Crystal, Symmetry, Method, Remark, Result
hexagonal GaPtV, P63/mmc, DFT (r2SCAN), not the ground state; doubtful, theoretical density 12.20 g/cc; mean nearest-neighbor separation 2.549 Å; lattice constant a 4.332 Å; c-axis lattice parameter 5.291 Å; average distance from the Pt site to its 11 nearest neighbors 2.706 Å
orthorhombic Pb2CuBa, Cmcm, DFT (PBEsol), -, theoretical density 8.943 g/cc; mean nearest-neighbor separation 2.921 Å; lattice constant a 4.859 Å; cell length b 19.54 Å; c-axis lattice parameter 4.815 Å; mean first-shell distance at the Pb site 2.815 Å
SrAu2Zn2, P4/nmm, DFT (r2SCAN), -, theoretical density 9.568 g/cc; mean nearest-neighbor separation 2.753 Å; lattice constant a 4.528 Å; c-axis lattice parameter 10.37 Å; mean first-shell distance at the Zn site 2.611 Å
monoclinic Pb5SnSeTe5, Cm, DFT (r2SCAN), -, theoretical density 7.703 g/cc; mean nearest-neighbor separation 3.145 Å; lattice constant a 23.69 Å; cell length b 4.561 Å; c-axis lattice parameter 7.922 Å; conventional unit cell angle β 109.5 degrees